DFT results

At the LAK on r2SCAN geometries level, an In atom (neighbours O at 2.10, 2.13, 2.15, 2.23, 2.26 and 2.40 Å; nearest metal Zn at 3.07 Å; 4.02 Å from the defect) at an O vacancy holding one H (charge 0; as H on metal; the missing O was bonded to 1 In, 1 Ga and 1 Zn; nearest metals Ga at 1.6 Å, In at 1.8 Å, Ga at 2.6 Å, Ga at 3.5 Å and Ga at 3.6 Å) in non-crystalline InGaZnO4 (remark: a learned potential made the glass; the structure isn't a minimum in HSE06; this form is never the stable one in HSE06) shows a net s spin on the atom (in its PAW sphere) of 0.002 electrons, a net p spin on the atom (in its PAW sphere) of 0.002 electrons and a net d spin on the atom (in its PAW sphere) of 0.001 electrons.
According to r2SCAN on HSE06 geometries, a complex of a gallium substitutional and the vacancy in diamond cubic silicon (charge 0, spin 1/2, about Cs symmetry, nucleus: Si with 4 Si at 2.36 Å, 3.83 Å from the atom with the most spin) has a net spin on the atom (in its Voronoi cell) of 0.033 electrons.
At the r2SCAN on r2SCAN+rVV10 geometries level, a C atom (in a molecule with no bond to the surface; bonded to 2 H and 2 C; one of 2 alike) of intact adsorbed tricarbonyl(1,3-cyclohexadiene)ruthenium on amorphous SiO2 bearing 4.1 OH groups per square nanometer (at a coverage of 0.69/nm²) (remark: one small patch, and a learned potential made the glass; the surface is metastable, as it has a lower form) shows a Bader charge of C (ground state) of 0.01 e, a Bader charge of C (with the core hole, counting its charge) of -1.08 e, an adsorbate's gain of Bader electrons with the core hole (which overstates the charge transfer) of 0.05 and a range of the initial-state C 1s shifts over the like atoms (highest less lowest) of 0.06 eV.
According to RPBE + a Boltzmann size-effect model, Li2PdGa in F-43m, No. 216 (orientation-averaged, single crystal, diffuse surface scattering (p = 0)) (remark: not checked against measurements; its bulk resistivity comes from a calculation that missed its lab check) has a thin-film resistivity at 295 K (5 nm thick) of 17.9 μΩ cm, a thin-film resistivity at 295 K (10 nm thick) of 13.8 μΩ cm, a thin-film resistivity at 295 K (20 nm thick) of 11.7 μΩ cm and a thin-film resistivity at 295 K (50 nm thick) of 10.4 μΩ cm.
At the scalar-relativistic r2SCAN level, the Fe + Sn system (two neutral atoms in free space) (lowest electronic state found, unrestricted calculation) shows an expectation value of S² (1.3 Å apart) of 0.17, an expectation value of S² (1.4 Å apart) of 2.28, an expectation value of S² (1.5 Å apart) of 2.29, an expectation value of S² (1.6 Å apart) of 2.37, an expectation value of S² (1.8 Å apart) of 2.58 and an expectation value of S² (2 Å apart) of 2.91.
According to rev-vdW-DF2//r2SCAN+rVV10, the reaction BuSH → SBu* + H* (by S-H scission; BuSH = butanethiol) on Ru(0001) (clean surface) (supercell area of 1.01 nm²) (remark: not checked against measurements) has a reaction energy (from the separated reactants to the adsorbed products) of -3.14 eV.
According to r2SCAN+rVV10, Ca2TiO4 (Ruddlesden-Popper) (stress-free, space group Pbca) (remark: not checked against measurements) has an effective coordination number of Ti of 6, a largest displacement of Ti from its ideal site of 0.00 Å and a largest displacement of O from its ideal site of 0.37 Å.
According to r2SCAN+rVV10, C2H2 adsorbed on amorphous Al2O3 with 7.2 OH per nm² (coverage 0.90 per nm², intact) (remark: one small patch, and a learned potential made the glass; the surface is metastable, as it has a lower form; at best metastable, as a reacted form is lower in r2SCAN+rVV10) has a shortest nonbonded distance from adsorbate C to surface Al of 2.78 Å, a largest change in C-H bond length on adsorption of 0.009 Å and a largest change in C-C bond length on adsorption of 0.004 Å.